indium zinc oxide (amorphous, 1 In per 5 Zn), O atom (bonded to 4 Zn; 2.98 Å from the defect) at an O vacancy (charge 0; the missing O was bonded to 4 Zn; nearest metals Zn at 1.4 Å, Zn at 1.7 Å, Zn at 2.1 Å, Zn at 2.5 Å and Zn at 3.6 Å) by r²SCAN (remark: such values missed their lab check; a learned potential made the glass) => ¹⁷O NMR quadrupolar coupling parameter C_Q 1.78 MHz, asymmetry parameter η of the electric field gradient tensor 0.32
the product complex of the gas-phase ligand exchange HfF4 + Al(C2H5)3 → Hf(C2H5)F3 + Al(C2H5)2F, singlet by ωB97X-D3(BJ) => r(Al–F) for the bond made in the reaction 1.82 Å, Mayer bond order of the new Al–F bond made by the reaction 0.58
amorphous indium gallium zinc oxide with an atomic ratio of In:Ga:Zn = 2:1:1, In atom (bonded to 6 O; 3.87 Å from the defect) at an O vacancy holding one H (charge -1; as H on metal; the missing O was bonded to 1 In, 1 Ga and 1 Zn; nearest metals Zn at 1.9 Å, In at 2.2 Å, Ga at 2.4 Å, Ga at 3.0 Å and Ga at 3.4 Å) by r²SCAN (remark: not checked against measurements; a learned potential made the glass; metals trap two of the electrons, and in HSE06 such forms are almost never as stable as charge +1; includes a lasting rearrangement of the glass; without the cell's charged background, about 0.2 eV higher per unit of positive charge; with the core hole its sign may differ) => initial-state In 1s binding energy relative to the average for indium in the defect-free film -0.80 eV, In 1s binding energy shift in the initial-state approximation, relative to the same atom without the defect -0.20 eV
AlMe2(OiPr) adsorbed on a free monolayer of MoS2, with one top S in 16 missing, coverage 0.72 per nm², intact by r2SCAN+rVV10 => shortest bond length between an Al atom of the adsorbate and an S atom of the surface 2.69 Å, maximum change in Al–C bond length upon adsorption 0.022 Å, maximum change in C–O bond length upon adsorption -0.011 Å
H2S adsorbed on Ge(110), with one H on each top Ge atom, coverage 0.74 per nm², intact by r2SCAN+rVV10 => minimum non-bonding separation of adsorbate S from surface H 2.96 Å, maximum change in S–H bond length upon adsorption 0.001 Å
one absorbed water molecule (undissociated or split into a hydroxyl pair) in an amorphous oxide with cation ratio In:Ga:Zn = 10:1:1, at a site beside a void where it rests at charge 0 as two hydroxyls, with O bonded to In at 2.15 Å, In at 2.17 Å, and O bonded to In at 2.22 Å, In at 2.23 Å, In at 2.25 Å, Fermi level at the conduction band minimum, against water vapour by HISS (remark: a learned potential made the glass; not checked against measurements, and a related check on crystals missed; without dispersion; one site in one model) => defect formation energy, q = 0 -1.85 eV
surface reaction Si$_{3}$H$_{8}$(ads) + F(ads) → SiH$_{3}$SiH$_{2}$SiH$_{2}$(ads) + HF(ads) on Si-terminated PtSi(011) (lattice parameters b < a < c) by optB88-vdW//rev-vdW-DF2 (remark: the same calculation in rev-vdW-DF2 missed its lab check; only an estimate, as no saddle converged) => energy barrier measured from the isolated adsorbed reactants 1.95 eV
Ru(0001), with a full layer of H in fcc hollows versus amorphous HfO2 with 6.7 OH per nm², initial uptake of MoO2Cl2 after the inhibitor (dimethylamino)trimethylsilane (100 Pa; a full layer wherever it stays), precursor at 10 Pa by transition-state theory on rev-vdW-DF2//r2SCAN+rVV10 (no better than guessing on published processes) (remark: this method missed its lab check on sticking probabilities; first steps on ideal surfaces, not a film's selectivity; one patch of a glass that a learned potential made; the limits are for a further step that takes 1 s or no time; this approach missed its lab check on selectivity) => lower limit of log10 of the uptake rate on H-covered Ru over that on HfO2 (250 °C) -12.0, upper limit of log10 of the uptake rate on H-covered Ru over that on HfO2 (250 °C) -6.3
a-MoO$_{3}$ surface (4.1 OH nm⁻²) representing the native oxide of molybdenum, reaction O-H* + Ru(EtCp)(NC4H4) → O-Ru(NC4H4)* + EtCpH (Ru(EtCp)(NC4H4) = (ethylcyclopentadienyl)(pyrrolyl)ruthenium), A = 1.46 nm², P = 10 Pa by transition-state theory on HSE06-D3(BJ)//r2SCAN+rVV10 (remark: r2SCAN+rVV10 missed its lab check on sticking probabilities; one patch of a glass that a learned potential made; with estimated vibrations) => log10 of the forward rate constant from the adsorbed state (s⁻¹) at 250 °C -1.8
hydroxylated wz-ZnO(0001) with 5.6 bridging OH per nm², reaction O-H* + O-GaEt2* → (O)2GaEt* + C2H6 (later ligand exchange; following O-H* + GaEt3 → O-GaEt2* + C2H6; the grafted Ga is bonded to one O and one OH of the surface), 1.08 nm² surface cell by r2SCAN+rVV10 (remark: not checked against measurements; the polar slab has an unscreened field) => E$_{rxn}$ to the isolated products, best site sampled 0.57 eV
cubic Dy$_{2}$O$_{3}$, C substitutional on O (C$_{\mathrm{O}}$) by r2SCAN with HSE06 band edges => ZPL for capture of a valence-band hole (initial charge state 0) 2.87 eV, Franck–Condon shift for hole capture at charge 0 1.56 eV, mean phonon energy ħω for hole capture at q = 0 28 meV, lower-bound Huang-Rhys factor for capture of a hole by the defect with charge 0 55.5, classical activation energy for non-radiative capture of a hole by the defect with charge 0 0.28 eV, free-to-bound emission linewidth at 300 K (hole capture in charge state 0) 0.70 eV
electron ionization of gaseous Sb(OH)$_{2}$ with neutral loss of Sb(OH) to leave OH⁺ and 2 free electrons by PBE0-D3(BJ)//ωB97X-D3(BJ) (remark: not checked against measurements) => thermochemical reaction threshold ΔE(0 K) 16.26 eV